Simulation summary

Ga-Zn-O in the amorphous phase (Ga:Zn at. ratio 5:1), Ga atom (bonded to 4 O at 1.85 to 1.90 Å), defect-free, melt-quenched sample 3; LAK on r²SCAN geometries (remark: such values missed their lab check; a learned potential made the glass); quadrupole coupling C_Q of ⁷¹Ga: 19.5 MHz
the reaction C2H6* → 2 CH3* on Al/Cu-terminated θ-CuAl2(101); RPBE//rev-vdW-DF2 (remark: the reactant is unbound in this method, so this means little); activation barrier from the adsorbed reactant: 2.46 eV